Computed values

C2I4O2Pt2 (space group C2/c, no. 15), +1.6% biaxial strain in the (010) plane
functional: HSE06+D3(BJ)
calculated smallest direct gap: 2.624 eV

alpha-CO
functional: DFT (LDA)
calculated smallest direct gap: 5.247 eV

Be2Sn2P3Sb (space group C2, no. 5)
functional: QSGW
calculated smallest direct gap: 1.166 eV

SrPbHf2O6 (space group Imm2, no. 44), -0.75% biaxial strain in the (100) plane
functional: hybrid DFT (HSE06)
calculated smallest direct gap: 4.876 eV
median energy of the optical transitions: 8.994 eV
energy relative to the unstrained cell: 1.874 meV/atom
mean in-plane stress, positive in tension: -2.700 GPa

Rb2SeCl4Br2 (space group I4/mmm, no. 139), on the lattice of Rb2SCl4Br2
functional: optPBE-vdW
calculated smallest direct gap: 2.524 eV

K2PdF3Br (space group Amm2, no. 38)
functional: B1WC
calculated smallest direct gap: 2.497 eV

Hf2TiSe6 (space group C2/m, no. 12)
functional: r2SCAN+rVV10
calculated smallest direct gap: 0.238 eV

Co4P4Se3S (space group R3, no. 146), on the lattice of Rh4P4Se3S
functional: HLE16
calculated smallest direct gap: 0.745 eV

Cs2MgCdP2 (space group P-4m2, no. 115)
functional: hybrid DFT (HSE06)
calculated smallest direct gap: 1.591 eV

phenanthrene (C14H10), at 2 GPa
functional: DFT (LDA)
calculated smallest direct gap: 2.573 eV

Rb2PdO2 (space group Immm, no. 71)
functional: r2SCANh
calculated smallest direct gap: 2.750 eV

La4SnPbO10 (space group P2/m, no. 10), +1.5% uniaxial strain along [010]
functional: r2SCAN+rVV10
calculated smallest direct gap: 1.660 eV